According to r2SCAN-D4/SMD//B3LYP-D4, Si-Br bond cleavage in Si(SiH3)3-Br (cluster model of halogen-etched Si) by aqueous OH⁻ (with 4 extra explicit water molecules and 1 M etchant, via an associative route other than the lowest route identified) (remark: this method missed its lab check; rough, as a constrained structure stands in for a saddle) has an activation free energy at 25 °C (largest rise from the reactants or any earlier minimum) of 32.7 kJ mol⁻¹.

According to PBEsol ΔSCF on r2SCAN+rVV10 geometries, an F atom (bonded to Mo; F-Mo 1.84 Å) of intact adsorbed MoF6 on bare monoclinic HfO2(001) (coverage 0.95 per nm²) (remark: not checked against measurements; the surface is metastable, as it has a lower form; partly dissociated, with a bond stretched by over 18%; at best metastable, as a reacted form is lower; a bond of the surface opens; less sure, as electrons probably drifted into a level that the hole pulls down) has a F 1s XPS chemical shift referenced to the F atom bonded to Mo in the free MoF6 molecule of -2.53 eV.

According to RPBE, an ordered alloy with La substituting for 1 of 16 Mo atoms in Mo (Im-3m) (neutral Mo15La supercell, space group Pm-3m, uniaxial tension along [100], transverse stresses relaxed) (remark: not checked against measurements; earlier instabilities weren't tested) has an ideal tensile strength (first maximum of the true stress) of 20.1 GPa, a nominal tensile strain at the stress maximum of 10 % and a relative change in theoretical tensile strength σth vs. the pure host of -26.6 %.

According to HSE06 on r2SCAN geometries, an O atom (neighbours Ga at 1.82 Å (which has 4 O), Ga at 1.85 Å (4 O), Ga at 1.91 Å (4 O); 2.44 Å from the defect) at an O vacancy (charge +2; the missing O was bonded to 3 Ga; nearest metals Ga at 2.1 Å, Ga at 2.4 Å, Ga at 3.0 Å, Ga at 3.1 Å and Ga at 3.6 Å) in amorphous oxide of In and Ga in the atomic ratio 1:5 (remark: such values missed their lab check; a learned potential made the glass; includes a lasting rearrangement of the glass) has an oxygen-17 quadrupolar coupling C_Q of 6.09 MHz and an electric field gradient asymmetry parameter of 0.14.

At the r2SCAN meta-GGA level, an In atom (bonded to 6 O at 2.10 to 2.48 Å) in amorphous In-Ga-Zn-O (In:Ga:Zn = 4:1:1) (quenched structure 5, no defects) (remark: such values missed their lab check, which had only other elements; a learned potential made the glass; the sign means little, as η is near 1) shows a ¹¹⁵In quadrupolar coupling constant C_Q of 178 MHz and an electric field gradient asymmetry parameter of 0.99.

At the optB88-vdW//rev-vdW-DF2 level, adsorbed H2O on Rh(111) with preadsorbed PF3 at 3.0 per nm² (periodic surface cell of 1.01 square nanometres) (remark: the same calculation in rev-vdW-DF2 missed its lab check on clean surfaces) shows a ΔE_ads (negative for stable adsorption) of -0.61 eV and an adsorption energy relative to that on the clean surface (positive = destabilized) of -0.09 eV.

At the transition-state theory on PBEsol level, an isolated Pt adatom at a close-packed step edge of Ta(110) (remark: the same calculation in r2SCAN+rVV10 missed its lab check on barriers; the prefactor is assumed, and may be tenfold off) shows a step-edge exchange rate per path for adatom descent at 25 °C of 0.0033 s⁻¹, a step-edge exchange rate per path for adatom descent at 100 °C of 2.8 s⁻¹, a step-edge exchange rate per path for adatom descent at 250 °C of 5900 s⁻¹ and a step-edge exchange rate per path for adatom descent at 400 °C of 410000 s⁻¹.

According to r2SCAN meta-GGA, an O atom (bonded to 3 Ga; 2.68 Å from the defect) at an O vacancy (charge 0; the missing O was bonded to 3 Ga; nearest metals Ga at 1.3 Å, Ga at 1.4 Å, Ga at 3.0 Å, Ga at 3.2 Å and Ga at 3.5 Å) in amorphous oxide of Ga and Zn in the atomic ratio 5:1 (remark: not checked against measurements; a learned potential made the glass; includes a lasting rearrangement of the glass; with the core hole its sign may differ) has an initial-state O 1s binding energy relative to the average for oxygen in the defect-free film of 0.23 eV and an initial-state ΔBE(O 1s) vs. the same atom without the defect of -0.32 eV.

At the HSE06 hybrid DFT level, Ca on Ga's site next to Ge on Ga's site in wurtzite GaN (P63mc) (charge +1, spin 1/2, about C1 symmetry, nucleus: N with 4 Ga at 1.92 to 1.96 Å, 2.88 Å from the atom with the most spin) shows a nitrogen-14 hyperfine interaction tensor eigenvalue closest to zero of 0.71 MHz, a principal component of A(¹⁴N) with the second-largest magnitude of 0.72 MHz, an A(¹⁴N) principal value (largest in magnitude) of 10.9 MHz and a part of the ¹⁴N hyperfine constant a_iso due to core-electron spin polarization of -3.36 MHz.

According to r2SCAN+rVV10, the band of the O-H stretch of weakly hydrogen-bonded OH bonded to Si (the higher in wavenumber of 2 such; one mode per cell) at the reacting site before the step O-HfBr3* + NH3 → O-HfBr2(NH2)* + HBr (earlier: HfBr4 binds at O-H and loses Br as HBr) on α-cristobalite SiO2(101) with 4.9 single silanols per nm² (1.6 nm² cell) (remark: not checked against measurements) has an absolute IR intensity A per cell (E-field perpendicular to the surface) of 2.5 km/mol.

According to r2SCAN on r2SCAN+rVV10 geometries, reacted Hf(NEtMe)4 (turned into C12H33HfN4 (with H from the slab, with no bond to the surface)) on Ru(0001), with a full layer of H in fcc hollows (coverage 0.63 per nm²) (remark: other products may be lower) has a work function (WF) of the surface with the adsorbed species of 3.07 eV.

According to PBEsol on HSE06 geometries, the complex formed by a Mg atom occupying a Ga lattice site and a S atom occupying an O lattice site in β-Ga2O3 (charge 0, spin 1/2, on the O site with 3 Ga at a mean 1.91 Å and the Ga site with 6 O at a mean 2.00 Å, about C1 symmetry, nucleus: Ga with 5 O at 1.93 to 2.08 Å and 1 S at 2.33 Å, 2.33 Å from the atom with the most spin) (remark: this charge is never the stable one; the isotropic part lacks core polarization) has a ⁶⁹Ga isotropic hyperfine coupling of -35.4 MHz and a ⁶⁹Ga anisotropic hyperfine parameter b (A∥ = a + 2b) of -0.43 MHz.